Computed values

## Na₄BaAs₂ (space group R-3m, #166), under biaxial strain of +1% in the (10-10) plane
DFT-r2SCAN results
harmonic average of the effective mass of holes over crystal directions: 0.386 m₀
strain energy E_s: 0.895 meV per atom
mean in-plane normal stress in the tension-positive convention: 0.552 GPa

## brannerite-type zinc metavanadate
DFT-r2SCAN results
harmonic average of the effective mass of holes over crystal directions: 1.258 m₀